First-principles data

Li4H16As3PC4O12 (P1, #1); MACE-MPA-0+D3(BJ) (machine-learned potential); energy relative to the composition-weighted average of LiH4PCO3 and LiH4AsCO3 in their P21/c forms 0.384 meV atom⁻¹